First-principles data

Cd$_3$In$_3$Bi$_3$SeS$_2$ (space group Cm) was studied in PBEsol, where its density of electronic states g(E) within roughly 0.4 eV on either side of the Fermi level equals 0.111 states/eV per atom, its Hill shear modulus equals 12.95 GPa, its Young's modulus (Voigt–Reuss–Hill average) equals 35.18 GPa, its VRH Poisson's ratio equals 0.359, its isotropic aggregate V$_P$ equals 3.046 km s⁻¹ and its v$_t$ (polycrystal) equals 1.431 km s⁻¹.

Within r2SCAN+SOC, Pt2PdAl (space group Fmmm) is found to have a density of electronic states g(E) within roughly 0.4 eV on either side of the Fermi level of 0.539 states/eV per atom.

Within PBEsol, Zr$_3$PdPt$_2$Zn$_3$In$_3$ (space group Imm2) (at 20 GPa) is found to have a density of electronic states g(E) within roughly 0.4 eV on either side of the Fermi level of 0.341 states/eV per atom.

Within PBEsol, zinc yttrium gallium silicide (Zn$_2$Y$_6$Ga$_3$Si) (space group I4mm) is found to have a density of electronic states g(E) within roughly 0.4 eV on either side of the Fermi level of 0.544 states/eV per atom, a Hill shear modulus of 37.13 GPa, a Young's modulus (Voigt–Reuss–Hill average) of 95.08 GPa, an elastic stiffness constant C$_{11}$ of 130.9 GPa, an elastic stiffness constant C$_{12}$ of 27.05 GPa and an elastic stiffness constant C$_{13}$ of 57.64 GPa.